Task: estimate the r²SCAN+rVV10 result for a surface Ni atom (bonded to 5 Si, and to I of the adsorbate; level with the adsorbate-free surface's top heavy atom) beside reacted SiH2I2 (split into SiH2 (on Ni and Si), I (on Ni) and I (on Si)) on bare NiSi(010), in the setting Pnma, whose b is the shortest axis (coverage 0.89 per nm²) (remark: the thin slab distorts; the surface is metastable, as it has a lower form; other products may be lower).
Answer: minimum Ni–Si bond length 2.31 Å, d_max(Ni–Si) 2.71 Å and d(Ni–I_ads) 2.72 Å